First-principles data

Compound; Symmetry; Case; Functional; Result
rocksalt MgTe; -; neutral Te vacancy, 54-atom supercell; PBE; "mean outward shift of the defect site's first shell of neighbours 0.161 Å; largest shift of a host atom 0.161 Å"
ordered AlAs0.6Sb0.4; No. 160; -; PBEsol0; calculated band gap 1.8 eV
HgZnSe2; P3m1; (11-20) surface, 4.1 Å film; PBE; electron affinity 3.5 eV
CrB4; Immm; -; r²SCAN+rVV10; density of states within about 0.2 eV of the Fermi level 0.097 states/eV per atom